{"compound": "ScAl₃N₄", "space_group": "Cm", "system": "Liᵢ center", "method": "r2SCAN, against HSE06's band edges", "donor transition level below the conduction band minimum [eV]": 0.80, "ionisation energy of the defect's deepest level with respect to the closer band edge [eV]": 0.80}
{"compound": "(0001)-oriented rhombohedral Sb surface", "method": "DFT-r2SCAN", "DFT-r2SCAN adsorption energy of atomic hydrogen [eV]": 0.78, "adsorption energy of OOH calculated with the r²SCAN functional [eV]": 4.166, "E_ads(H) − E_ads(OOH) (r²SCAN) [eV]": -3.39}
{"compound": "Tl₃VSe₂S₂", "space_group": "Fmm2", "method": "r2SCAN+rVV10", "volume per atom [Å^3/atom]": 27.7}
{"compound": "MoAs", "space_group": "P6̄m2", "method": "r2SCAN+rVV10", "magnetization M [μB per atom]": 0.00}
{"compound": "Sc₇Al₈WF₄₈", "space_group": "R3̄", "method": "DFT-HSE06", "calculated energy gap [eV]": 3.90}
{"compound": "Ca₃Ir", "space_group": "Pnma", "system": "V_Ir⁰ center", "method": "DFT-r2SCAN", "change in total supercell magnetisation on introducing a vacancy [μB]": 0.00}
{"compound": "(013)-oriented Sc₃AsS surface", "space_group": "Pnma", "method": "DFT-r2SCAN", "remark": "on (013), O next to Sc, H to As and Sc", "energy barrier for H₂O dissociation from the molecularly adsorbed state (r²SCAN) [eV]": 0.11}
{"compound": "Zr₆RhTe₂", "space_group": "P6̄2m", "method": "DFT-r2SCAN", "elastic shear modulus [GPa]": 61, "E [GPa]": 156}